At the r2SCAN+rVV10 level, Ga2SeS (P-3m1) shows a net magnetization of 0.0 μB per atom.

At the r²SCAN level, KCaAs (P4/nmm) shows a bulk modulus of 24 GPa.

At the Slack's formula on r2SCAN+rVV10's elastic constants level, MgAl(HPO4)(PO4)·2H2O (P21) shows a κ_L (Slack, 300 K) of 3.1 W/(m K).

According to r²SCAN, tetragonal SnGeS4 (110) (I-4) has a surface energy per unit area of 0.4 J/m2.